Calculated properties

Q: What does PBEsol ΔSCF on r²SCAN+rVV10 geometries give for a surface Ti atom (bonded to 5 O, and to S of the adsorbate; 1.6 Å below the adsorbate-free surface's top heavy atom) beside intact adsorbed HexSH on OH-terminated anatase TiO2(001) (4.7 terminal OH nm⁻²) (adsorbed at an areal density of 0.78/nm²) (remark: its lab check passed, but had no case like this; the real surface's full reconstruction is left out; less sure for a transition metal in a compound)?
A: The Ti 2p3/2 binding energy shift relative to the substrate peak is -0.14 eV.

Q: What does r²SCAN ΔSCF on r²SCAN+rVV10 geometries give for a surface Ti atom (bonded to 8 Si, and to O of the adsorbate; 0.1 Å above the adsorbate-free surface's top heavy atom; one of 2 alike) beside intact adsorbed Si(OEt)4 on bare C54-TiSi2(001) (coverage 0.64 per nm²) (remark: its lab check passed, but had no case like this; the thin slab distorts; the surface is metastable, as it has a lower form)?
A: The Ti 2p3/2 binding energy shift relative to the substrate peak is 0.85 eV, the ΔBE_initial(Ti 2p3/2) vs. substrate peak is 1.14 eV and the Ti 2p3/2 core-level shift from the substrate line (final-state part only) is -0.29 eV.

Q: What does RPBE ΔSCF on r²SCAN+rVV10 geometries give for a surface Ti atom (bonded to 3 N, and to O of the adsorbate; 0.7 Å above the adsorbate-free surface's top heavy atom) beside reacted H2O2 (split into O (on Ti) and H2O (with no bond to the surface)) on (111)-oriented TiN with one NH on every N site of the next growth layer (adsorbed at an areal density of 1.08/nm²) (remark: its lab check passed, but had no case like this; an idealized termination; other products may be lower)?
A: The Ti 2p3/2 binding energy shift relative to the substrate peak is 0.48 eV.